DFT results

Task: estimate the r²SCAN on HSE06 geometries result for an interstitial titanium atom (Ti_i) in GaN (gallium nitride) (charge +2, spin 1, about C3v symmetry, nucleus: Ga with 4 N at 1.94 to 1.98 Å, 3.79 Å from the atom with the most spin, mean of 3 alike).
Answer: e²qQ/h for ⁶⁹Ga 8.59 MHz and Voronoi spin population of the atom 0.004 electrons